Computed values

the reaction MoI4* → MoI3* + I* on Mo(110) precovered with 10.7 NH per nm², 1.12 nm² cell by harmonic transition-state theory on r2SCAN+rVV10//rev-vdW-DF2 (remark: the same calculation in rev-vdW-DF2 missed its lab check on clean surfaces' barriers; the barrier may be far too high, as the path may not begin at the reactant's lowest pose; the layer rearranges into a higher form than its reference, and a lower one may exist; may be too fast, as any rise to the separated fragments isn't counted) => log10(reaction probability per collision from the gas) at 300 °C, site blocking by the layer ignored 0.0